Compound, Symmetry, System, Method, Remark, Result
amorphous Si3N4 with 4.3 NH2/nm² and 4.3 NH/nm², -, "band of the Si-N stretch of NH2 bonded to Si (mixed with the motion of the slab's own bonds; wag of NH2 bonded to Si; 6 modes per cell), 1.2 nm² cell", r2SCAN+rVV10, "not checked against measurements; one small patch, and a learned potential made the glass", infrared band strength per cell for out-of-plane polarisation 120 km/mol
TiN(100) (bare) versus OH-terminated a-SiO2 at 4.1 per nm², -, "initial uptake of MoCl5 after the inhibitor butanethiol (100 Pa; a layer with a one-molecule gap in each cell wherever it stays), precursor at 10 Pa", transition-state theory on rev-vdW-DF2//r2SCAN+rVV10 (no better than guessing on published processes), "this method missed its lab check on sticking probabilities; first steps on ideal surfaces, not a film's selectivity; one patch of a glass that a learned potential made; the limits are for a further step that takes 1 s or no time; the slab has a lower form; this approach missed its lab check on selectivity; uptake on SiO2 may be too low; uptake on TiN(100) is rough", lower limit of log10 of the uptake rate on TiN(100) over that on SiO2 at 250 °C -9.6; lower limit of log10 of the uptake rate on TiN(100) over that on SiO2 at 400 °C -7.6; lower limit of log10 of the uptake rate on TiN(100) over that on SiO2 at 550 °C -6.2; upper limit of log10 of the uptake rate on TiN(100) over that on SiO2 at 250 °C -4.2; upper limit of log10 of the uptake rate on TiN(100) over that on SiO2 at 400 °C -3.3; upper limit of log10 of the uptake rate on TiN(100) over that on SiO2 at 550 °C -2.8
cleavage of the Si–N bond by H3PO4 in water for the Si(NH2)3-NHBH2 cluster model of SiBN, -, "3 further explicit waters, etchant at 1 mol/L, associative path", r2SCAN-D4/SMD//B3LYP-D4, this method missed its lab check, "complexation free energy at 25 °C (reactant complex minus separated reactants) -18.3 kJ/mol; Gibbs energy of activation for TS1 measured from the separated reactants (Si-O formation and H transfer, 25 °C) 14.6 kJ/mol; relative Gibbs energy of intermediate 1 (adduct, 25 °C, separated reactants = 0) -80.2 kJ/mol; G(TS2) − G(separated reactants) for H transfer at 25 °C 8.7 kJ/mol; ΔG of the second intermediate vs. separated reactants (adduct, 25 °C) 11.4 kJ/mol; G(TS3, Si-N breaking) − ΣG(isolated reactants) at 25 °C 15.0 kJ/mol"
"BF3 adsorbed on Ru(0001), with a quarter layer of O in hcp hollows (2×2)", -, "coverage 0.99 per nm², intact", vdW-DF2, -, "min. d(B–O), adsorbate B to surface O 1.58 angstrom"
Si2N2O, Cmc21, "C on N's site next to a vacancy of N, charge +3, spin 1/2, about C1 symmetry, nucleus: N with 3 Si at 1.64 to 1.76 Å, 2.88 Å from the atom with the most spin", DD-PBE0 on HSE06 geometries, -, isotropic part of the nitrogen-14 hyperfine tensor 6.32 MHz; nitrogen-14 anisotropic hyperfine parameter (A∥ − a)/2 1.79 MHz; C_Q(¹⁴N) -2.15 MHz; spin density integrated over the atom's Voronoi cell 0.030 electrons
monoclinic HfO2(-111) ALD starting surface with 2.3 terminal hydroxyls and 2.3 bridging hydroxyls (OH) per nm², -, "reaction O-H* + Ti(OiPr)4 → O-Ti(OiPr)3* + iPrOH (first ligand exchange), 1.31 nm² cell", ωB97M-V//r2SCAN+rVV10, r2SCAN+rVV10 missed its lab check on barriers; includes a rearrangement after desorption, "overall barrier height, largest energy difference between any state and a later, higher one, counting desorption 0.81 eV"
Se-site Bi in free-standing 1T-PtSe2 single layer, -, -, dielectric-dependent range-separated hybrid r2SCAN, -, most positive stable charge state 1 e; q_min (stable charge states) -1 e
cobalt metal, Fm-3m, "free-standing 0.52 nm thick (100) film, 3 atomic layers", GGA-PBEsol, this method missed its lab check on elements' work functions, electron work function 4.86 eV
low-density amorphous InGaZnO4 (5.53 g/cm³), -, "Ga atom (with a share of the trapped electrons; neighbours O at 1.89, 1.89 and 1.91 Å; nearest metal In at 2.73 Å; 1.66 Å from the defect) at an O vacancy (charge 0; the missing O was bonded to 2 In and 1 Ga; nearest metals In at 1.5 Å, Ga at 1.7 Å, In at 2.5 Å, Zn at 3.2 Å and In at 3.5 Å)", r2SCAN ΔSCF, not checked against measurements; a learned potential made the glass, Ga 2p core-level binding energy shift relative to the Ga average in the defect-free film -0.32 eV
amorphous SiO2 with 4.1 OH/nm², -, "band of the O-H stretch of OH bonded to Si (one mode per cell) at the reacting site before the step O-H* + SiMe3(OEt) → O-SiMe3* + EtOH, 1.5 nm² cell", GGA-PBEsol, "not checked against measurements; one small patch, and a learned potential made the glass", infrared band strength per cell for out-of-plane polarisation 4.7 km/mol
"hydroxylated monoclinic ZrO2(-111), with 4.5 bridging OH per nm²", -, "reaction O-H* + Ru(EtCp)2 → O-Ru(EtCp)* + EtCpH (Ru(EtCp)2 = bis(ethylcyclopentadienyl)ruthenium) at a full inhibitor layer of butylphosphonic acid (bound by BuPO3H2 + OH* → PC4H10O3* + H2O; 4.5 per nm²), less one molecule per cell,, 1.33 nm² cell, gas at 10 Pa", transition-state theory on HSE06-D3(BJ)//r2SCAN+rVV10, "not checked against measurements; from a constrained structure, not a true saddle; the final products' energy is unknown; the reference layer relaxed to a lower form; with estimated vibrations", "log10 of the net rate per site in s⁻¹ at 150 °C, ignoring competing reactions -57.7; log10 of the net rate per site in s⁻¹ at 250 °C, ignoring competing reactions -47.1; log10 of the net rate per site in s⁻¹ at 350 °C, ignoring competing reactions -39.8"
intermediate of the gas-phase ligand exchange Pt(CH3)3Cp + AlH3 → PtH(CH3)3 + AlH2Cp, -, "singlet, with both the old and the new bonds", ωB97X-D3(BJ), -, Al-C internuclear distance for the bond formed in going from reactants to products 2.03 angstrom; Al-C Mayer bond order (bond formed by the reaction) 1.09